Simulation summary

compound; theory; remark; result
CHCHCHC(a) → CCHCHC(a) + H(a) on the Ru(10-11) facet; RPBE//rev-vdW-DF2; -; activation barrier from the adsorbed reactant 0.45 eV
the reaction Al(N(CH3)2)* → Al* + N(CH3)2* on Mo(321); optB88-vdW//rev-vdW-DF2; the same calculation in rev-vdW-DF2 missed its lab check; activation barrier from the adsorbed reactant 0.51 eV
CH₃I(a) → CH₃(a) + I(a) on the Rh(111) facet; RPBE//rev-vdW-DF2; -; "activation barrier from the adsorbed reactant 0.56 eV; energy of the transition state relative to the gas-phase reactant 0.24 eV"
CH₃NH₂(a) → CH₂NH₂(a) + H(a) on the Ir(111) facet; RPBE//rev-vdW-DF2; -; "activation barrier from the adsorbed reactant 1.09 eV; energy of the transition state relative to the gas-phase reactant 0.34 eV"